According to DFT-r2SCAN, the (001) face of La5N4F (Immm, No. 71) (half a plane of LaF termination above N) has an outward relaxation of surface La atoms relative to the slab center of -0.26 angstrom and an outward relaxation of surface F atoms relative to the slab center of -0.22 angstrom.